At the r2SCAN+rVV10 level, the reaction Ru(EtCp)2 → RuC14H17* + H* (Ru(EtCp)2 = bis(ethylcyclopentadienyl)ruthenium) at a full inhibitor layer of (dimethylamino)trimethylsilane (bound by SiMe3(NMe2) → SiC3H9* + C2H6N*; 0.7 per nm²) on dehydrated a-SiO2 (1.4 free OH nm⁻², strained and exposed Si) (supercell area of 1.45 nm²) (remark: not checked against measurements; one patch of a glass that a learned potential made; the slab has a lower form) shows an adsorbed-product state energy with respect to the isolated reactants of -0.23 eV.

At the optB88-vdW//r2SCAN+rVV10 level, the reaction F* + Hf(NMe2)4 → NMe2* + HfF(NMe2)3 (Hf(NMe2)4 = tetrakis(dimethylamido)hafnium) on TiN(111) surface with 1 ML of F at the lattice positions of the next N layer (supercell area of 0.93 nm²) (remark: not checked against measurements; the product isn't quite the equation's) shows a ΔE, separated reactants → separated products of 0.50 eV.

According to optB88-vdW//r2SCAN+rVV10, the reaction MoCl5 → MoCl4* + Cl* at a full inhibitor layer of butanethiol (bound by BuSH → C4H9S* + H*; 4.4 per nm²), less one molecule per cell, on clean NiSi(010) facet (space group No. 62 in the Pnma setting, shortest lattice vector b) (supercell area of 1.13 nm²) (remark: not checked against measurements; the reference layer relaxed to a lower form; the slab has a lower form) has an adsorbed-product state energy with respect to the isolated reactants of -1.62 eV.

At the transition-state theory on r2SCAN+rVV10 level, the reaction CoCp2 → C10H9Co* + H* (by C-H scission, and then H2O leaves to the gas, taking the surface's OH with it; CoCp2 = bis(cyclopentadienyl)cobalt) on Ru(0001) surface covered by disordered RuO2 with 3.8 OH/nm² (Ru native-oxide model) (supercell area 1.57 nm², p_gas = 10 Pa) (remark: this method missed its lab check on sticking probabilities; crowded by its periodic images; one patch of a glass that a learned potential made; the adsorbed molecule is an ion) shows an Arrhenius activation energy for reaction from the adsorbed state (250 °C) of 1.22 eV, a log10 of the prefactor of the reaction from the adsorbed state in s⁻¹ at 250 °C of 12.2 and a log10 of the rate constant from the adsorbed state in s⁻¹ at 250 °C of 0.4.

According to rev-vdW-DF2//r2SCAN+rVV10, MoO2Cl2 adsorbed on a full inhibitor layer of (dimethylamino)trimethylsilane (bound by SiMe3(NMe2) → SiC5H14N* + ½ H2; 1.9 per nm²) on bare copper(110) (supercell area of 1.08 nm²) (remark: not checked against measurements) has an adsorption energy for molecular (undissociated) adsorption, negative if favourable of -1.33 eV.

According to optB88-vdW//r2SCAN+rVV10, the reaction [C4H9S]* + MoO2Cl2 → Cl* + [C4H9S]MoO2Cl at a full inhibitor layer of butanethiol (bound by BuSH + OH* → C4H9S* + H2O; 5.7 per nm²), less one molecule per cell, on wurtzite CoO(0001) with 5.7 bridging OH per nm² (a model of cobalt's native oxide) (1.40 nm² cell) (remark: not checked against measurements; its electronic state is in doubt; other bonds change too; this method nearly closes the oxide's gap) has an adsorbed-product state energy with respect to the isolated reactants of -0.53 eV.

According to optB88-vdW//r2SCAN+rVV10, the reaction O-H* + MoO2Cl2 → O-MoO2Cl* + HCl at a full inhibitor layer of bis(dimethylamino)dimethylsilane (bound by SiMe2(NMe2)2 + H* → SiC4H12N* + C2H7N; 1.7 per nm²) on a-HfO2 with a surface OH coverage of 6.7 per nm² (supercell area of 1.19 nm²) (remark: not checked against measurements; one patch of a glass that a learned potential made) has a ΔE, separated reactants → separated products of -0.91 eV.

According to r2SCAN+rVV10, the reaction Ru(tmm)(CO)3 → C7H5O3Ru* + H* (by C-H scission; Ru(tmm)(CO)3 = tricarbonyl(trimethylenemethane)ruthenium) at a full inhibitor layer of acetone (bound by acetone → C3H5O* + ½ H2; 4.4 per nm²) on bare Ru(0001) (1.57 nm² cell) (remark: not checked against measurements; an unconfirmed saddle; the inhibitors move aside, over an unknown barrier) has a ΔE‡ relative to the separated reactants of 0.71 eV, a surface reaction barrier starting from the adsorbed state of 1.44 eV and a ΔETS = ETS(with inhibitor) − ETS(without inhibitor), best site on each surface of 4.35 eV.

At the optB88-vdW//r2SCAN+rVV10 level, HfCl4 adsorbed on a full inhibitor layer of acetylacetone (enol) (bound by Hacac + OH* → C5H7O2* + H2O; 2.8 per nm²), less one molecule per cell, on Cu2O(100) with a bridging OH density of 5.6 nm⁻², as a model of the native oxide on Cu (supercell area of 1.43 nm²) (remark: not checked against measurements) shows an adsorption energy for molecular (undissociated) adsorption, negative if favourable of -1.85 eV.

According to transition-state theory on HSE06-D3(BJ)//r2SCAN+rVV10, the reaction HfCl4 → HfCl3* + Cl* at a full inhibitor layer of aniline (bound by aniline + OH* → C6H6N* + H2O; 3.3 per nm²) on hexagonal La2O3(0001) surface with a hydroxyl density of 10.0 OH/nm² (supercell area 1.20 nm², p_gas = 10 Pa) (remark: not checked against measurements; a surface atom is drawn up, over an unknown barrier; from a constrained structure, not a true saddle; other bonds change too; the product can fall back, so it assumes a further step that takes 1 s; the slab has a lower form; the surface has many forms, and lower ones may exist; the top may be a constrained point on the way into the layer; with estimated vibrations) has a log₁₀ of the net reaction rate per surface site (s⁻¹) at 150 °C, side reactions ignored of -1.1, a log₁₀ of the net reaction rate per surface site (s⁻¹) at 250 °C, side reactions ignored of -1.8 and a log₁₀ of the net reaction rate per surface site (s⁻¹) at 350 °C, side reactions ignored of -3.6.

At the transition-state theory on optB88-vdW//r2SCAN+rVV10 level, the reaction MoOCl3* + H2 → MoHCl3(OH)* on MoOCl4-reacted AlN(0001) (N-H* → N-MoOCl3*, HCl byproduct) with an initial termination of NH2 on 3/4 and NH3 on 1/4 of the top Al sites (supercell area 1.00 nm², p_gas = 10 Pa) (remark: not checked against measurements; the polar slab has an unscreened field; the precursor's own reaction is doubtful; the product can fall back, so it assumes a further step that takes 1 s; with estimated vibrations) shows a log₁₀ of the net reaction rate per surface site (s⁻¹) at 150 °C, side reactions ignored of -19.6, a log₁₀ of the net reaction rate per surface site (s⁻¹) at 250 °C, side reactions ignored of -17.5, a log₁₀ of the net reaction rate per surface site (s⁻¹) at 350 °C, side reactions ignored of -16.5 and a log₁₀ of the net reaction rate per surface site (s⁻¹) at 450 °C, side reactions ignored of -15.8.

According to optB88-vdW//r2SCAN+rVV10, the reaction C4H10O3P* + H2O → BuPO3H2 + OH* at a full inhibitor layer of butylphosphonic acid (bound by BuPO3H2 + OH* → PC4H10O3* + H2O; 5.4 per nm²) on a-Al2O3 with a surface OH coverage of 7.2 per nm² (supercell area of 1.11 nm²) (remark: r2SCAN+rVV10 missed its lab check on layers' densities and losses; one patch of a glass that a learned potential made; the reference surface relaxed to a lower form; the slab has a lower form) has a surface reaction barrier starting from the adsorbed state of 0.91 eV and a ΔE‡ relative to the separated reactants of 0.54 eV.